Computed values

r2SCAN with HSE06 band edges predicts that LaSiP3 (P2_1/c, monoclinic) has a Fermi-level limit for hole doping measured upward from the top of the valence band of -0.45 eV and an n-type doping limit (E_CBM − EF) of -0.50 eV.

r2SCAN+rVV10 with HSE06 band edges predicts that Zn4Te3Se (P-43m, cubic) has a Fermi-level limit for hole doping measured upward from the top of the valence band of -0.56 eV and an n-type doping limit (E_CBM − EF) of 0.19 eV.

r2SCAN with HSE06 band edges gives Hf2Pd2AlSb (I-42d) a Fermi-level limit for hole doping measured upward from the top of the valence band of 0.39 eV and an n-type doping limit (E_CBM − EF) of -0.25 eV.

r2SCAN with HSE06 band edges predicts that marcasite-type ruthenium diphosphide has a Fermi-level limit for hole doping measured upward from the top of the valence band of -0.53 eV and an n-type doping limit (E_CBM − EF) of -1.14 eV.

r2SCAN with HSE06 band edges predicts that dicalcium hexaborate (P2_1/c, monoclinic) (remark: only lower bounds) has a Fermi-level limit for hole doping measured upward from the top of the valence band of 1.10 eV and an n-type doping limit (E_CBM − EF) of 2.13 eV.

r2SCAN with HSE06 band edges gives Ag4HgGe2S7 (Cc, monoclinic) a Fermi-level limit for hole doping measured upward from the top of the valence band of 0.47 eV and an n-type doping limit (E_CBM − EF) of 0.52 eV.

r2SCAN with HSE06 band edges predicts that Sc2In4O9 (P-3c1, trigonal) has a Fermi-level limit for hole doping measured upward from the top of the valence band of 0.84 eV and an n-type doping limit (E_CBM − EF) of -0.52 eV.

r2SCAN with HSE06 band edges gives In2Ti2O7 (C2/m, monoclinic) (remark: only lower bounds) a Fermi-level limit for hole doping measured upward from the top of the valence band of 2.13 eV and an n-type doping limit (E_CBM − EF) of 0.10 eV.

r2SCAN with HSE06 band edges gives BeCdSi2P4 (I-4) a Fermi-level limit for hole doping measured upward from the top of the valence band of 0.38 eV and an n-type doping limit (E_CBM − EF) of 0.12 eV.

r2SCAN+rVV10 with HSE06 band edges gives PbSnTe2 (R3m, rhombohedral) a Fermi-level limit for hole doping measured upward from the top of the valence band of -0.76 eV and an n-type doping limit (E_CBM − EF) of 0.22 eV.

r2SCAN with HSE06 band edges predicts that NaCa2Si3O8(OH) (P-1) (remark: only lower bounds) has a Fermi-level limit for hole doping measured upward from the top of the valence band of 1.77 eV and an n-type doping limit (E_CBM − EF) of 2.80 eV.

r2SCAN with HSE06 band edges predicts that Ga8SbAs7 (F-43m, cubic) has a Fermi-level limit for hole doping measured upward from the top of the valence band of -0.77 eV and an n-type doping limit (E_CBM − EF) of -0.55 eV.

r2SCAN with HSE06 band edges gives BeCN2 (I-42d, tetragonal) a Fermi-level limit for hole doping measured upward from the top of the valence band of 1.21 eV and an n-type doping limit (E_CBM − EF) of 1.75 eV.

r2SCAN with HSE06 band edges predicts that alpha-silver gallium oxide has a Fermi-level limit for hole doping measured upward from the top of the valence band of -0.46 eV and an n-type doping limit (E_CBM − EF) of -0.22 eV.

r2SCAN with HSE06 band edges predicts that NH4CsF2 (Pnma, orthorhombic) (remark: only lower bounds) has a Fermi-level limit for hole doping measured upward from the top of the valence band of 3.95 eV and an n-type doping limit (E_CBM − EF) of 2.00 eV.

r2SCAN with HSE06 band edges gives Mg5Se4S (Immm) a Fermi-level limit for hole doping measured upward from the top of the valence band of -0.09 eV and an n-type doping limit (E_CBM − EF) of -0.18 eV.

r2SCAN with HSE06 band edges predicts that Au3ScO6 (P-1, triclinic) (remark: only lower bounds) has a Fermi-level limit for hole doping measured upward from the top of the valence band of -0.25 eV and an n-type doping limit (E_CBM − EF) of 0.13 eV.

r2SCAN+rVV10 with HSE06 band edges gives Ba2YAlSe5 (P-1, triclinic) a Fermi-level limit for hole doping measured upward from the top of the valence band of -0.03 eV and an n-type doping limit (E_CBM − EF) of -0.36 eV.

r2SCAN+rVV10 with HSE06 band edges predicts that Rb3Ac2BiS6 (C2/m, monoclinic) has a Fermi-level limit for hole doping measured upward from the top of the valence band of 0.88 eV and an n-type doping limit (E_CBM − EF) of 1.43 eV.

r2SCAN with HSE06 band edges gives scandium tellurate (P4_2/mnm, tetragonal) a Fermi-level limit for hole doping measured upward from the top of the valence band of 1.38 eV and an n-type doping limit (E_CBM − EF) of 1.00 eV.

r2SCAN with HSE06 band edges predicts that zinc cyanamide (I-42d, tetragonal) has a Fermi-level limit for hole doping measured upward from the top of the valence band of 1.35 eV and an n-type doping limit (E_CBM − EF) of 0.80 eV.

r2SCAN with HSE06 band edges gives Rh2O3(II)-type gallium oxide a Fermi-level limit for hole doping measured upward from the top of the valence band of 1.65 eV and an n-type doping limit (E_CBM − EF) of -0.48 eV.

r2SCAN+rVV10 with HSE06 band edges gives ZnBeTe2 (Pmn2_1, orthorhombic) a Fermi-level limit for hole doping measured upward from the top of the valence band of -0.93 eV and an n-type doping limit (E_CBM − EF) of 0.97 eV.

r2SCAN+rVV10 with HSE06 band edges gives LiCaYBr6 (P-31c, trigonal) a Fermi-level limit for hole doping measured upward from the top of the valence band of 0.93 eV and an n-type doping limit (E_CBM − EF) of 0.86 eV.